{"formula": "ordered Hf0.5Zr0.5O2", "sg": "P21, monoclinic", "case": "Ag_Hf defect, an ordered alloy", "xc": "HSE06 hybrid DFT", "zero-phonon energy for electron capture at a centre of charge -2 [eV]": 2.88, "relaxation energy for electron capture in charge state -2 [eV]": 1.02, "mean energy of the phonons coupled to electron capture by a center of charge -2 [meV]": 66, "S (Huang–Rhys, lower bound) for e⁻ capture at q = -2": 15.6, "classical energy barrier to non-radiative electron capture by the defect in charge state -2 [eV]": 0.84, "peak emission energy Eem for electron capture at charge -2 (if radiative) [eV]": 1.86}
{"formula": "MgO", "sg": "Fm-3m", "case": "Ga on Mg's site next to Ga on Mg's site, charge -1, spin 1/2, about C2h symmetry", "xc": "r2SCAN on HSE06 geometries", "remark": "this charge is never the stable one", "total gallium spin population [electrons]": 0.52, "total magnesium spin population [electrons]": 0.03, "total oxygen spin population [electrons]": 0.46}
{"formula": "bare Pt(111)", "case": "O atom (in C6H5CoO; bonded to C) of the adsorbed product of the step CoCp(CO)2 → Co(C5H5)(CO)* + CO*, coverage 0.94 per nm²", "xc": "PBEsol ΔSCF on r2SCAN+rVV10 geometries", "remark": "not checked against measurements; not fully relaxed in its magnetic state; the product may have lower forms", "EB(O 1s) plus adsorbate-free surface work function, minus EB of O bonded to C in gaseous CoCp(CO)2 [eV]": -2.10}
{"formula": "baddeleyite-type HfO2", "case": "nearest-neighbor H_i–W_Hf pair, charge 0, C1 symmetry, local vibrational mode: the 2nd highest of 3, a bend or wag of H across its bond to W", "xc": "RPBE at r2SCAN's lattice", "harm. freq. [cm⁻¹]": 1218}
{"formula": "amorphous oxide of Ga and Zn in the atomic ratio 2:1", "case": "O atom (bonded to 3 Ga; 3.36 Å from the defect) at interstitial H (charge +1; as a hydroxyl; nearest metals Ga at 2.5 Å, Ga at 2.6 Å, Ga at 2.7 Å, Zn at 2.9 Å and Ga at 2.9 Å)", "xc": "HSE06 on r2SCAN geometries", "remark": "such values missed their lab check; a learned potential made the glass; includes a lasting rearrangement of the glass", "¹⁷O quadrupolar coupling constant C_Q [MHz]": 5.32}
{"formula": "θ-Al2O3", "sg": "C2/m, monoclinic", "case": "nearest-neighbor N_O–Ga_Al pair, in its lowest form at each charge", "xc": "r2SCAN meta-GGA", "remark": "not checked against measurements", "V_rel (q = 0) [Å^3]": 4.7}
{"formula": "diamond cubic Si", "sg": "Fd-3m", "case": "Sb on Si's site next to interstitial Si, net spin 1 μB at charge +2 and 0 μB at charge +1", "xc": "HSE06 hybrid DFT", "remark": "it has rearranged away from the named sites; the pair isn't bound at some charges; such barriers missed their lab check, and real ones can be far lower", "Marcus-theory energy barrier to electron capture, initial charge +2 [eV]": 0.56, "Marcus barrier for hole capture in charge state +1 [eV]": 0.01}
{"formula": "amorphous In-Ga-Zn-O (In:Ga:Zn = 5:1:3)", "case": "O atom (bonded to 4 In; 3.09 Å from the defect) at an O vacancy holding one H (charge +1; as H on metal; the missing O was bonded to 2 In and 2 Zn; nearest metals In at 1.9 Å, Zn at 2.0 Å, Zn at 2.4 Å, In at 2.6 Å and Ga at 3.5 Å)", "xc": "r2SCAN meta-GGA", "remark": "not checked against measurements; a learned potential made the glass; without the cell's charged background, about 0.2 eV higher per unit of positive charge; with the core hole its sign may differ", "O 1s binding energy shift without final-state effects, relative to the O average in the defect-free film [eV]": 0.17, "initial-state chemical shift of the O 1s XPS binding energy from the same atom's defect-free value [eV]": -0.04}
{"formula": "Si(GeH3)2(OH)-GeH3 Si-Ge bond oxidation by peracetic acid (PAA) with HF in water, cluster model of SiGe", "case": "3 further explicit waters, etchant at 1 mol/L, its parts already together, multistep oxidation", "xc": "ωB97M-V/SMD//B3LYP-D4", "remark": "this method missed its lab check; the change with temperature is unreliable; ωB97M-V's barriers for Ge and SiGe are far above those from measured etch rates", "Gibbs energy of activation at 80 °C taken as the largest increase from the reactants or any preceding minimum [kJ/mol]": 96.8, "log10 of the reaction rate per bond in 1/s from the Eyring equation at 80 °C with the preassociated etchant complex at 1 M": -1.4}
{"formula": "TaN", "sg": "P-62m, hexagonal", "case": "Ga_Ta defect, the lowest of the inequivalent sites, rich limits set by the pure elements or spontaneous vacancies, ignoring other compounds", "xc": "PBEsol on r2SCAN geometries", "remark": "not checked against measurements; may not be converged with the cell's size", "dissolution energy of Ga from bulk Ga (Ta-rich) [eV]": 3.09, "dissolution energy of Ga from bulk Ga (N-rich) [eV]": 0.40}
{"formula": "short-circuited bottom SrRuO3(001) (SrO-terminated) / tetragonal P4mm PbTiO3(001) / top SrVO3(001) (SrO-terminated) capacitor", "case": "17 cation planes thick, ending in TiO2, cubic perovskite SrRuO3 and cubic perovskite SrVO3 strained to fit the film, abrupt single-domain model, polarized away from the top interface, planes counted from the interface that the polarization points away from", "xc": "r2SCAN+rVV10", "remark": "not checked against measurements", "layer-projected DOS at the Fermi energy, cation layer 7 [per eV per cation]": 3.3e-07, "layer-projected DOS at the Fermi energy, cation layer 8 [per eV per cation]": 3.1e-06, "layer-projected DOS at the Fermi energy, cation layer 9 [per eV per cation]": 4e-06, "layer-projected DOS at the Fermi energy, cation layer 10 [per eV per cation]": 2.6e-05, "layer-projected DOS at the Fermi energy, cation layer 11 [per eV per cation]": 0.00020, "layer-projected DOS at the Fermi energy, cation layer 12 [per eV per cation]": 0.00024}
{"formula": "CH3F adsorbed on Co/Si-terminated CoSi2(110)", "xc": "rev-vdW-DF2", "remark": "this method missed its lab check on binding energies", "free energy of adsorption with harmonic vibrational contributions at 200 °C and 10 Pa [eV]": 0.75, "free energy of adsorption with harmonic vibrational contributions at 300 °C and 10 Pa [eV]": 0.95, "free energy of adsorption with harmonic vibrational contributions at 400 °C and 10 Pa [eV]": 1.14}
{"formula": "OH⁻-mediated aqueous cleavage of the Si-O bond, deposited-SiO2 cluster model Si(OH)3-OC(O)CH3", "case": "3 further explicit waters, etchant at 1 mol/L, associative path", "xc": "ωB97M-V/SMD//B3LYP-D4", "remark": "this method missed its lab check; the change with temperature is unreliable", "Gibbs energy of activation at 80 °C taken as the largest increase from the reactants or any preceding minimum [kJ/mol]": 52.3, "log10(k_Eyring/s⁻¹) per bond at 80 °C with 1 mol/L etchant": 5.1}
{"formula": "bixbyite In2O3", "case": "Ru_In defect, charge +1, spin 1, on the In site with 6 O at a mean 2.18 Å, about Ci symmetry, nucleus: Ru with 6 O at 1.97 to 2.05 Å, part of the defect and with the most spin", "xc": "PBEsol on HSE06 geometries", "remark": "not checked against measurements", "¹⁰¹Ru quadrupole coupling constant CQ [MHz]": 137}
{"formula": "baddeleyite (ZrO2)", "case": "nearest-neighbor Sc_Zr–Ge_Zr pair, charge 0, spin 1/2, about C1 symmetry, nucleus: Zr with 7 O at 2.08 to 2.22 Å, 3.17 Å from the atom with the most spin", "xc": "r2SCAN on HSE06 geometries", "remark": "a lower, rearranged state exists; the isotropic part is numerically unsure by about 3 MHz; the isotropic part lacks core polarization; in a test radical the isotropic part was over 25% off the all-electron value", "isotropic component of the ⁹¹Zr hyperfine tensor [MHz]": 5.13}
{"formula": "VC", "sg": "Fm-3m", "case": "in tension along [100], other stresses relaxed", "xc": "r2SCAN meta-GGA", "transverse strain perpendicular to the loading direction and to [010] at 1% tensile strain [%]": -0.2, "transverse strain perpendicular to the loading direction and to [010] at 2.5% tensile strain [%]": -0.4}